CoNi$_{5}$Pt$_{2}$ (I4/mmm, #139) by DFT (r2SCAN) → interband ε$_{2}$ at 0.5 eV 85, interband ε$_{2}$ at 0.75 eV 43, interband ε$_{2}$ at 1 eV 38, interband ε$_{2}$ at 1.25 eV 39, interband ε$_{2}$ at 1.5 eV 34, interband ε$_{2}$ at 2 eV 20
ErPt$_{2}$Si (Pnma, #62) by DFT (r2SCAN) → interband ε$_{2}$ at 0.5 eV 33, interband ε$_{2}$ at 0.75 eV 27, interband ε$_{2}$ at 1 eV 20, interband ε$_{2}$ at 1.25 eV 22, interband ε$_{2}$ at 1.5 eV 20, interband ε$_{2}$ at 2 eV 21
Ge$_{7}$Ru$_{3}$ (Im-3m, #229) by DFT (r2SCAN) → interband ε$_{2}$ at 0.5 eV 58, interband ε$_{2}$ at 0.75 eV 47, interband ε$_{2}$ at 1 eV 41, interband ε$_{2}$ at 1.25 eV 30, interband ε$_{2}$ at 1.5 eV 14, interband ε$_{2}$ at 2 eV 11
BMgPd$_{2}$Rh (P4/mmm, #123) by DFT (r2SCAN) → interband ε$_{2}$ at 0.5 eV 30, interband ε$_{2}$ at 0.75 eV 34, interband ε$_{2}$ at 1 eV 39, interband ε$_{2}$ at 1.25 eV 38, interband ε$_{2}$ at 1.5 eV 34, interband ε$_{2}$ at 2 eV 35
LaGa2Al2 (P4/nmm) by DFT (r2SCAN) → interband ε$_{2}$ at 3 eV 21, interband ε$_{2}$ at 5 eV 6.4
cubic AuCl$_{3}$Cs by r²SCAN+rVV10 → interband ε$_{2}$ at 0.5 eV 6.0, interband ε$_{2}$ at 0.75 eV 9.3, interband ε$_{2}$ at 1 eV 5.2, interband ε$_{2}$ at 1.25 eV 1.7, interband ε$_{2}$ at 1.5 eV 0.77, interband ε$_{2}$ at 2 eV 0.44
Pd4Sn3Ge (Pm) by DFT (r2SCAN) → interband ε$_{2}$ at 3 eV 13, interband ε$_{2}$ at 5 eV 8.0
Sc6Ag5Al (Cmmm) by DFT (r2SCAN) → interband ε$_{2}$ at 3 eV 8.0, interband ε$_{2}$ at 5 eV 7.1
BaBi$_{2}$Ga$_{2}$ (I4/mmm, #139) by r²SCAN+rVV10 → interband ε$_{2}$ at 0.5 eV 18, interband ε$_{2}$ at 0.75 eV 24, interband ε$_{2}$ at 1 eV 23, interband ε$_{2}$ at 1.25 eV 20, interband ε$_{2}$ at 1.5 eV 10, interband ε$_{2}$ at 2 eV 15
AgAuCuPt (P4mm, #99) by DFT (r2SCAN) → interband ε$_{2}$ at 3 eV 8.9, interband ε$_{2}$ at 5 eV 4.8
AlIrZr (Amm2, #38) by DFT (r2SCAN) → interband ε$_{2}$ at 3 eV 16, interband ε$_{2}$ at 5 eV 10
Ca2LaZn2Ga2 (R-3m) by DFT (r2SCAN) → interband ε$_{2}$ at 0.5 eV 47, interband ε$_{2}$ at 0.75 eV 31, interband ε$_{2}$ at 1 eV 27, interband ε$_{2}$ at 1.25 eV 31, interband ε$_{2}$ at 1.5 eV 20, interband ε$_{2}$ at 2 eV 14
Ge$_{8}$PdY$_{4}$ (Pmm2, #25) by DFT (r2SCAN) → interband ε$_{2}$ at 0.5 eV 55, interband ε$_{2}$ at 0.75 eV 40, interband ε$_{2}$ at 1 eV 26, interband ε$_{2}$ at 1.25 eV 23, interband ε$_{2}$ at 1.5 eV 22, interband ε$_{2}$ at 2 eV 17
Cu$_{2}$NiZn$_{2}$ (Cmmm, #65) by DFT (r2SCAN) → interband ε$_{2}$ at 0.5 eV 40, interband ε$_{2}$ at 0.75 eV 34, interband ε$_{2}$ at 1 eV 25, interband ε$_{2}$ at 1.25 eV 22, interband ε$_{2}$ at 1.5 eV 19, interband ε$_{2}$ at 2 eV 12
AsAuSe (P1, #1) by DFT (r2SCAN) → interband ε$_{2}$ at 0.5 eV 17, interband ε$_{2}$ at 0.75 eV 11, interband ε$_{2}$ at 1 eV 6.8, interband ε$_{2}$ at 1.25 eV 8.1, interband ε$_{2}$ at 1.5 eV 10, interband ε$_{2}$ at 2 eV 8.1
AgGaLa$_{4}$O (Cmcm, #63) by DFT (r2SCAN) → interband ε$_{2}$ at 0.5 eV 45, interband ε$_{2}$ at 0.75 eV 45, interband ε$_{2}$ at 1 eV 36, interband ε$_{2}$ at 1.25 eV 34, interband ε$_{2}$ at 1.5 eV 24, interband ε$_{2}$ at 2 eV 16
Ga$_{2}$La$_{8}$Mg (Immm, #71) by DFT (r2SCAN) → interband ε$_{2}$ at 3 eV 9.4, interband ε$_{2}$ at 5 eV 4.4
Ba2BiSb2 (Immm) by r²SCAN+rVV10 → interband ε$_{2}$ at 0.5 eV 7.7, interband ε$_{2}$ at 0.75 eV 7.2, interband ε$_{2}$ at 1 eV 7.5, interband ε$_{2}$ at 1.25 eV 12, interband ε$_{2}$ at 1.5 eV 18, interband ε$_{2}$ at 2 eV 11
LaAg2Au2 (I4/mmm) by DFT (r2SCAN) → interband ε$_{2}$ at 3 eV 6.0, interband ε$_{2}$ at 5 eV 7.4
Ag$_{3}$La$_{2}$PdSn$_{4}$ (P-4m2, #115) by DFT (r2SCAN) → interband ε$_{2}$ at 3 eV 11, interband ε$_{2}$ at 5 eV 6.6
ErP$_{2}$Ru$_{2}$ (I4/mmm, #139) by DFT (r2SCAN) → interband ε$_{2}$ at 0.5 eV 26, interband ε$_{2}$ at 0.75 eV 22, interband ε$_{2}$ at 1 eV 23, interband ε$_{2}$ at 1.25 eV 20, interband ε$_{2}$ at 1.5 eV 17, interband ε$_{2}$ at 2 eV 14
AgIn$_{6}$Sr (P4/mmm, #123) by DFT (r2SCAN) → interband ε$_{2}$ at 3 eV 13, interband ε$_{2}$ at 5 eV 2.5
AgAu5Zn (P4/mmm) by DFT (r2SCAN) → interband ε$_{2}$ at 3 eV 5.5, interband ε$_{2}$ at 5 eV 4.5
MgAl5 (P-6m2) by DFT (r2SCAN) → interband ε$_{2}$ at 3 eV 4.2, interband ε$_{2}$ at 5 eV 0.91